DFT results

Task: estimate the r²SCAN result for Zn_Al (site 4 of 5) in Al5AsGaP5 (P3m1, no. 156) (1 out of 20) (remark: doubtful).
Answer: net spin moment of the cell 0.446 μB and largest spin moment on one atom 0.044 μB

Task: estimate the Hartree-Fock result for neutral Va_Al (site 3 of 3) in Al3InN7Sc3 (Cm, no. 8) (42-atom supercell).
Answer: net spin moment of the cell 3 μB and largest spin moment on one atom 0.780 μB

Task: estimate the GGA-PBEsol result for Gd_Ti in K2NiF4-type strontium orthotitanate (1 out of 5).
Answer: net spin moment of the cell 6 μB and largest spin moment on one atom 6.395 μB

Task: estimate the r²SCAN result for Na substituting for Al in chalcopyrite AgAlSe2 (I-42d) (25% Na) (remark: doubtful: the moment doesn't fit the electron count, so bands are partly filled on this k-mesh).
Answer: net spin moment of the cell 0.546 μB and largest spin moment on one atom 0.099 μB

Task: estimate the r²SCAN result for a neutral F vacancy in RaCdSbF (P4/nmm) (32-atom cell) (remark: doubtful).
Answer: net spin moment of the cell 0.500 μB and largest spin moment on one atom 0.012 μB

Q: What does HSE give for Sb_Se in CdSe4Y2 (I41/amd, no. 141) (1 out of 16) (remark: doubtful)?
A: The net spin moment of the cell is 1 μB.

Q: What does r²SCAN give for neutral Ge_N (site 3 of 4) in Ga4GeN6Zn (Cm, no. 8) (36-atom supercell)?
A: The net spin moment of the cell is 1 μB and the largest spin moment on one atom is 0.224 μB.

Task: estimate the GGA-PBEsol result for Ti_V in Ca3N3V (Cmcm, no. 63) (1 out of 4) (remark: doubtful).
Answer: net spin moment of the cell 0.333 μB and largest spin moment on one atom 0.109 μB

Task: estimate the rSCAN result for Y substituting for Ca in SrCaGe (P4/nmm) (1 in 8) (remark: doubtful: the moment doesn't fit the electron count, so bands are partly filled on this k-mesh).
Answer: net spin moment of the cell 0.778 μB and largest spin moment on one atom 0.103 μB

Task: estimate the r²SCAN result for Li substituting for Cd (site 2 of 3) in Cd3PCl3 (Pm) (1 in 12) (remark: doubtful).
Answer: net spin moment of the cell 0.333 μB and largest spin moment on one atom 0.082 μB

Q: What does HSE give for neutral Se_Cu (next to 1 Cu, 2 S, 2 Se and 2 Zr) in Cu2SSeTeZr (P-1, no. 2) (24-atom supercell) (remark: doubtful)?
A: The net spin moment of the cell is 0.500 μB and the largest spin moment on one atom is 0.223 μB.

Task: estimate the GGA-PBEsol result for Ta substituting for Te in Fr4TeO5 (I4) (1 in 4).
Answer: net spin moment of the cell 1 μB

Q: What does SCAN+rVV10 give for neutral Va_Ba (site 2 of 2) in Ba3HfO9Ti2 (P-3m1, no. 164) (30-atom supercell)?
A: The net spin moment of the cell is 1.999 μB and the largest spin moment on one atom is 0.203 μB.

Task: estimate the r2SCAN+D3(BJ) result for neutral Va_Cs in Cs2Cu3F12Sn (R-3m, no. 166) (36-atom supercell) (remark: not the ground state; doubtful: the moment doesn't fit the electron count, so bands are partly filled on this k-mesh).
Answer: net spin moment of the cell 6.556 μB and largest spin moment on one atom 0.860 μB

Task: estimate the PBEsol+U result for Cu substituting for Cd in MgCdZn2O4 (I-4) (1 in 5).
Answer: net spin moment of the cell 1 μB and largest spin moment on one atom 0.782 μB

Task: estimate the PBEsol+U result for Br_S in Np4O3S (Pm-3m, no. 221) (1 out of 4).
Answer: net spin moment of the cell 66.31 μB and largest spin moment on one atom 3.457 μB

Q: What does r²SCAN give for Ga_Ni (next to 4 Ni, 4 Pd and 4 Pt) in FeNi4Pd2Pt (Pmmm, no. 47) (1 out of 16) (remark: doubtful)?
A: The net spin moment of the cell is 28.25 μB.

Q: What does GGA-PBEsol give for Li_Fe in rhombohedral bismuth ferrite (1 out of 8)?
A: The net spin moment of the cell is 3 μB and the largest spin moment on one atom is 3.504 μB.

Task: estimate the r²SCAN result for a neutral Zn vacancy in MgCd2ZnSe4 (P-42m) (32-atom cell) (remark: doubtful: the moment doesn't fit the electron count, so bands are partly filled on this k-mesh).
Answer: net spin moment of the cell 0.889 μB and largest spin moment on one atom 0.114 μB

Task: estimate the DFT-LDA result for Bi substituting for Pb (site 1 of 2) in KTlPb2Br6 (R3) (1 in 6) (remark: doubtful).
Answer: net spin moment of the cell 0.490 μB and largest spin moment on one atom 0.142 μB

Q: What does mBJ give for Nb_Mg in chalcopyrite magnesium silicon phosphide (1 out of 10)?
A: The net spin moment of the cell is 1 μB and the largest spin moment on one atom is 0.697 μB.

Task: estimate the MS-B86bl result for P substituting for Se (site 2 of 3) in Re2SSe3 (P-1) (1 in 18).
Answer: net spin moment of the cell 0.998 μB and largest spin moment on one atom 0.264 μB

Task: estimate the GGA-PBEsol result for Ge substituting for Al in AlTiNbO6 (Cc) (1 in 4).
Answer: net spin moment of the cell 0.998 μB and largest spin moment on one atom 0.212 μB

Q: What does r²SCAN give for Ni_V in zircon lutetium orthovanadate (1 out of 6)?
A: The net spin moment of the cell is 3 μB and the largest spin moment on one atom is 1.465 μB.